First-principles data

Within DFT-LDA, TiSi<sub>3</sub>C<sub>4</sub> (P3m1) is found to have a calculated min. direct gap of 1.285 eV.
a Ba<sub>2</sub>HfO<sub>4</sub>(001) slab (I4/mmm) (13.6 Å thick layer) was studied in HSE06@PBE, where its calculated min. direct gap equals 4.216 eV.